DFT results

Crystal  Space group  Case  Theory  Remark  Result
α-quartz SiO2  P3221  Ge on Si's site next to Mg on Si's site, in its lowest form at each charge  DD-r2SCAN  not checked against measurements  relaxation volume (charge state -1, electron reservoir at the VBM) 18.2 Å³; relaxation volume in charge state -1 with the Fermi level at the conduction band minimum -2.4 Å³
beta-Ga2O3  C2/m  Li on Ga's site next to Zn on Ga's site, in its lowest form at each charge  r2SCAN meta-GGA  not checked against measurements  relaxation volume (charge state -1, electron reservoir at the VBM) 7.1 Å³; relaxation volume in charge state -1 with the Fermi level at the conduction band minimum -0.1 Å³; dΔE_f/dε for (001) in-plane biaxial strain (positive in tension), q = -1, ε<sub>F</sub> = 0 at the VBM -188 meV/%; first derivative of the defect formation energy with respect to tensile strain, [100] uniaxial stress, q = -1, Fermi level pinned at the top of the valence band -118 meV/%